Relaxed structures from a DFT study of Cd on In's site in In2O3 (Ia-3); on the In site with 6 O at a mean 2.19 Å

They can include metastable forms, forms that only their symmetry keeps from distorting, and reference structures, such as a clean host or a free molecule. Many lattices were held, and may come from another functional. Learned potentials proposed many of the starting structures, and made any amorphous part.

A supercell with the defect (1 Cd, 63 In and 96 O atoms, net moment 1 μB), relaxed in HSE06:
160
Lattice="0 -10.157 -10.157 0 -10.157 10.157 -10.157 0 10.157" pbc="T T T"
In -2.192 -10.153 -7.616
In 0 -7.618 -7.271
O -0.966 -11.576 -6.431
O -1.419 -8.808 -6.05
In -2.539 -12.345 -5.079
In -5.078 -10.157 -5.074
In 0 -10.157 -5.086
In -0.001 -5.078 -5.076
O -1.423 -13.89 -4.111
O -3.659 -8.808 -4.107
O -4.113 -11.577 -3.727
O -1.358 -11.118 -3.677
O -0.972 -6.497 -3.734
In -0.011 -12.687 -2.893
In -2.197 -15.235 -2.544
In -2.886 -10.153 -2.54
In -2.195 -5.079 -2.539
In -0.003 -17.783 -2.201
In -5.079 -12.695 -2.192
In 0 -7.614 -2.192
O -3.733 -14.263 -1.422
O -6.424 -11.126 -1.42
O -1.357 -9.171 -1.425
O -0.971 -13.825 -1.345
O -4.118 -8.732 -1.341
O -0.981 -3.653 -1.345
O -1.428 -16.589 -0.978
O -3.655 -11.497 -0.968
O -1.425 -6.415 -0.968
In -0.019 -15.256 -0.012
In -5.076 -15.232 0
In -2.535 -13.039 -0.005
In -7.617 -12.35 0
In -5.079 -10.157 0
In -0.001 -10.162 -0.014
In -2.537 -7.966 -0.002
In -5.06 -5.1 0.013
In -0.003 -5.073 0
In -2.543 -2.882 0.005
In 0.001 0 0
O -3.654 -16.572 0.968
O -1.423 -11.505 0.976
O -6.5 -8.813 0.973
O -3.65 -6.432 0.978
O -1.423 -1.34 0.968
O -0.961 -18.889 1.341
O -4.097 -13.811 1.345
O -6.047 -11.578 1.343
O -0.967 -8.743 1.341
O -4.107 -3.668 1.345
O -1.333 -14.269 1.421
O -8.811 -11.126 1.42
O -3.734 -9.19 1.422
O -6.419 -6.056 1.423
O -1.345 -4.106 1.422
In -0.007 -12.696 2.201
In -5.074 -7.627 2.201
In 0 -2.538 2.192
In -2.883 -15.235 2.54
In -7.273 -10.159 2.54
In -2.193 -10.158 2.538
In -2.881 -5.078 2.545
In -5.075 -12.695 2.883
In -5.067 -2.53 2.893
O -4.106 -16.654 3.733
O -1.342 -16.202 3.658
O -6.422 -14.264 3.66
O -9.188 -13.821 3.73
O -0.971 -11.58 3.738
O -3.732 -11.125 3.659
O -8.811 -9.184 3.655
O -6.049 -8.738 3.741
O -4.107 -6.501 3.737
O -1.343 -6.053 3.657
O -6.417 -4.111 3.663
O -3.72 -0.961 3.677
O -3.657 -13.891 4.108
O -6.495 -11.503 4.105
O -1.418 -8.815 4.107
O -8.736 -6.427 4.115
O -3.656 -3.733 4.111
In -2.539 -17.429 5.078
In -5.077 -15.236 5.074
In -7.621 -13.042 5.074
In -2.539 -12.35 5.078
In -5.081 -10.159 5.081
In -7.62 -7.971 5.088
In -2.539 -7.277 5.078
In -5.075 -5.082 5.084
In -0.002 -5.081 5.075
In -7.614 -2.885 5.084
O -6.499 -16.585 6.041
O -1.422 -13.891 6.049
O -8.738 -11.505 6.021
O -3.661 -8.815 6.05
O -6.499 -6.43 6.05
O -6.053 -13.821 6.428
O -4.107 -11.58 6.418
O -9.192 -8.734 6.42
O -0.971 -6.501 6.42
O -6.047 -3.665 6.427
O -6.424 -19.342 6.502
O -3.736 -16.202 6.499
O -8.818 -14.268 6.494
O -1.346 -11.125 6.498
O -6.428 -9.2 6.513
O -3.735 -6.053 6.5
O -8.813 -4.108 6.497
In -5.078 -17.775 7.27
In -0.003 -12.695 7.273
In -5.082 -7.623 7.277
In -7.288 -15.255 7.594
In -7.986 -10.166 7.624
In -2.885 -10.158 7.619
In -7.271 -5.078 7.618
In -5.07 -12.695 7.954
O -8.816 -16.212 8.734
O -3.746 -14.269 8.737
O -9.271 -11.506 8.748
O -6.415 -11.144 8.723
O -1.344 -9.189 8.735
O -8.815 -6.037 8.735
O -6.051 -16.648 8.811
O -4.111 -8.744 8.816
O -6.047 -6.494 8.812
O -9.188 -1.421 8.813
O -8.736 -18.97 9.184
O -6.484 -13.924 9.173
O -3.656 -11.505 9.18
O -8.739 -8.795 9.191
O -6.497 -3.732 9.189
In -7.618 -17.431 10.157
Cd -7.618 -12.401 10.155
In -5.077 -10.164 10.173
In -2.542 -7.966 10.159
In -7.618 -7.265 10.157
O -8.749 -13.926 11.14
O -6.496 -8.795 11.122
O -8.738 -3.732 11.125
O -9.185 -16.65 11.503
O -9.189 -6.495 11.501
O -5.965 -11.506 11.566
O -8.821 -11.142 11.59
O -3.721 -9.171 11.582
O -6.42 -6.037 11.579
In -5.079 -7.615 12.349
In -7.947 -15.254 12.72
In -7.25 -10.167 12.688
In -7.964 -5.078 12.695
In -10.153 -7.624 13.037
O -8.807 -9.2 13.802
O -9.183 -13.821 13.886
O -6.044 -8.734 13.893
O -6.498 -11.504 14.293
O -8.736 -6.429 14.264
In -10.152 -10.161 15.231
In -7.616 -7.972 15.226
O -8.741 -11.503 16.208
O -9.185 -8.738 16.573
In -7.963 -10.159 17.773
